Calculated properties

DFT (PBEsol) run on polar orthorhombic Hf0.5Zr0.5O2 (S.G. 29, Pca21), 1.56% O site vacancies, uncompensated, (001) film, in-plane biaxial strain 0%, a single quasi-random Hf16Zr16O63 configuration (remark: not checked against measurements) finished: mean static permittivity (at fixed strain) = 24.2, static permittivity normal to the film (at fixed strain) = 24.6, mean optical permittivity = 5.55, static permittivity along the long axis a (at fixed strain) = 21.4, static permittivity along b (at fixed strain) = 26.6, static permittivity along the polar axis c (at fixed strain) = 24.6
DFT-LDA run on tetragonal (P42/nmc) ZrO2, clamped to the polar phase's (011) plane at -1% biaxial strain, in its own lowest orientation (remark: the same calculation in r2SCAN+rVV10 missed its lab check) finished: mean static permittivity (at fixed strain) = 42.2, static permittivity normal to the film (at fixed strain, with its fourfold axis in the film's plane) = 62.8, lowest principal static permittivity (at fixed strain) = 19.8, middle principal static permittivity (at fixed strain) = 44.1, highest principal static permittivity (at fixed strain) = 62.8
r2SCAN+rVV10 run on monoclinic (P21/c) Hf0.5Zr0.5O2 where Y occupies 3.12% of the cation sites and H occupies 1.56% of the anion sites, fully relaxed, single Zr16Hf15YO63H SQS finished: mean static permittivity (at fixed strain) = 18.3, lowest principal static permittivity (at fixed strain) = 15.1, middle principal static permittivity (at fixed strain) = 19.1, highest principal static permittivity (at fixed strain) = 20.6
r2SCAN+rVV10 run on tetragonal (P42/nmc) ZrO2 with Nb on 12.5% of the cation sites and N on 6.25% of the anion sites, stress-free, one quasi-random Zr28Nb4O60N4 cell (remark: this method missed its lab check) finished: mean static permittivity (at fixed strain) = 45.5, lowest principal static permittivity (at fixed strain) = 19.6, middle principal static permittivity (at fixed strain) = 54.3, highest principal static permittivity (at fixed strain) = 62.5
DFT (PBEsol) run on tetragonal-phase Hf0.5Zr0.5O2 with space group P42/nmc, lattice-matched to the polar phase's (111) plane under -3% biaxial strain, own minimum-energy orientation, cation disorder from a single Hf16Zr16O64 SQS (remark: the same calculation in r2SCAN+rVV10 missed its lab check; the tetragonal cell is distorted, and is tetragonal only on average) finished: mean static permittivity (at fixed strain) = 21.9, static permittivity normal to the film (at fixed strain, with its fourfold axis at about 55° to the film's normal) = 13.2, lowest principal static permittivity (at fixed strain) = 13.0, middle principal static permittivity (at fixed strain) = 17.6, highest principal static permittivity (at fixed strain) = 35.1
DFT (PBEsol) run on Ti-doped t-ZrO2 (P42/nmc, 6.25% Ti on cation sites), lattice-matched to the polar phase's (111) plane under -3% biaxial strain, own minimum-energy orientation, cation disorder from a single Zr30Ti2O64 SQS (remark: the same calculation in r2SCAN+rVV10 missed its lab check; the tetragonal cell is distorted, and is tetragonal only on average) finished: mean static permittivity (at fixed strain) = 50.8, static permittivity normal to the film (at fixed strain, with its fourfold axis at about 55° to the film's normal) = 70.7, lowest principal static permittivity (at fixed strain) = 17.9, middle principal static permittivity (at fixed strain) = 40.0, highest principal static permittivity (at fixed strain) = 94.6
r2SCAN meta-GGA run on La/Ta co-doped tetragonal HfO2 (P42/nmc) with 6.25% La and 6.25% Ta on the cation sites, fully relaxed, single Hf28La2Ta2O64 SQS (remark: the same calculation in r2SCAN+rVV10 missed its lab check; the tetragonal cell is distorted, and is tetragonal only on average) finished: mean static permittivity (at fixed strain) = 34.0, lowest principal static permittivity (at fixed strain) = 20.7, middle principal static permittivity (at fixed strain) = 39.3, highest principal static permittivity (at fixed strain) = 41.9
HSE06 hybrid DFT run on Dy-substituted polar orthorhombic ZrO2 with Dy on 18.8% of cation sites and 4.69% of the O sites vacant to compensate it, fully relaxed, single Zr26Dy6O61 SQS (remark: the polar phase is strongly distorted; a more distorted form of the stress-free polar phase is lower) finished: mean static permittivity (at fixed strain) = 27.3, static permittivity along the long axis a (at fixed strain) = 22.7, static permittivity along b (at fixed strain) = 26.2, static permittivity along the polar axis c (at fixed strain) = 32.8
r2SCAN+rVV10 run on tetragonal (P42/nmc) ZrO2 with Gd on 6.25% of the cation sites, Sc on 6.25% of the cation sites and compensating vacancies on 3.12% of the O sites, stress-free, one quasi-random Zr28Gd2Sc2O62 cell (remark: this method missed its lab check) finished: mean static permittivity (at fixed strain) = 34.2, lowest principal static permittivity (at fixed strain) = 26.7, middle principal static permittivity (at fixed strain) = 31.2, highest principal static permittivity (at fixed strain) = 44.9
DFT-LDA run on Ba-substituted polar orthorhombic Hf0.5Zr0.5O2 with Ba on 3.12% of cation sites and 1.56% of the O sites vacant to compensate it, (111) film, in-plane biaxial strain -1%, a single quasi-random Zr16Hf15BaO63 configuration (remark: not checked against measurements) finished: mean static permittivity (at fixed strain) = 22.6, static permittivity normal to the film (at fixed strain) = 23.2, mean optical permittivity = 5.32, static permittivity along the long axis a (at fixed strain) = 19.9, static permittivity along b (at fixed strain) = 23.7, static permittivity along the polar axis c (at fixed strain) = 24.1
HSE06 hybrid DFT run on HfO2 in the tetragonal P42/nmc structure with Er replacing 6.25% of the cations, charge-balanced by vacancies on 1.56% of the O sites, fully relaxed, single Hf30Er2O63 SQS (remark: the same calculation in r2SCAN+rVV10 missed its lab check; the tetragonal cell is distorted, and is tetragonal only on average; linear only in small fields; functionals disagree widely) finished: mean static permittivity (at fixed strain) = 36.7, lowest principal static permittivity (at fixed strain) = 20.5, middle principal static permittivity (at fixed strain) = 38.3, highest principal static permittivity (at fixed strain) = 51.2
r2SCAN meta-GGA run on monoclinic (P21/c) HfO2 with N on 3.12% of the anion sites and F on 3.12% of the anion sites, stress-free, Hf32O60N2F2 cell finished: mean static permittivity (at fixed strain) = 17.5, lowest principal static permittivity (at fixed strain) = 14.8, middle principal static permittivity (at fixed strain) = 18.3, highest principal static permittivity (at fixed strain) = 19.3